1. LaYAlScO6 in R3: PW91 shear modulus (VRH average) 60.38 GPa, isotropic Young's modulus in the Voigt–Reuss–Hill (VRH) scheme 155.5 GPa, C11 240.8 GPa, C12 101.2 GPa, C13 57.55 GPa
2. Mo2SSe2Te in P3m1, -1.5% biaxial strain in the (0001) plane: DFT (PBEsol) calculated minimum direct energy gap 1.260 eV
3. Au in Fm-3m, at 7.5 GPa: r2SCAN meta-GGA near-Fermi-level density of states (DOS, window half-width ≈ 0.2 eV) 0.263 states/eV per atom, avg. Fermi velocity vF 14.41 10⁵ m/s
4. ordered Cd0.5Zn0.5S in P-4m2: BLYP average volume per atom 24.5 Å³/atom
5. AgCuO in Cmme, +1% uniaxial strain parallel to [001]: DFT (PBEsol) average volume per atom 14.7 Å³/atom
6. w-boron nitride in P6_3mc, under biaxial strain of +1.6% in the (11-20) plane: DFT (PBE) electron band mass 0.43 m_0
7. NaY2FeO6 in R-3: DFT (PBEsol) (remark: without LO-TO splitting) highest phonon wavenumber at q = 0 (without LO–TO splitting) 682 cm⁻¹
8. Sr2ZrTiO6 in P4mm, at 2 gigapascals: DFT (PBEsol) (remark: doubtful) orientationally averaged effective hole mass (harmonic average) 1.291 m_0
9. epsilon-Ag3Sn, under biaxial strain of +1.5% in the (010) plane: DFT (PBEsol) largest Sn–ligand distance in the first coordination shell 3.004 angstrom, εzz (z normal to the (010) plane) -1.298 %
10. V8CN in P4/mmm, at 6 gigapascals: DFT (PBE) a 3.918 angstrom, length of lattice vector c 7.820 angstrom, density ρ 5.998 g/cm^3, mean nearest-neighbour (NN) spacing 2.114 angstrom
11. SiGe2C in P-4m2, +1.5% uniaxial strain along [100]: DFT (PBEsol) length of lattice vector c 5.138 angstrom, density ρ 4.654 g/cm^3, mean nearest-neighbour (NN) spacing 2.150 angstrom, shortest bond length from Ge to its first coordination sphere 2.083 angstrom, largest Ge–ligand distance in the first coordination shell 2.336 angstrom, mean transverse strain ε_trans -0.357 %
12. Mg2OsH6 in Fm-3m, -1% biaxial strain in the (111) plane: HSE06@PBE calculated electronic band gap 4.63 eV